DFT results

CoCu [R3m], Au substituting for Cu (site 4 of 4), 25% Au
functional: PBEsol+DMFT
largest lasting moment of a d shell in the paramagnet: 1.076 μB
largest instantaneous moment of a d shell: 1.681 μB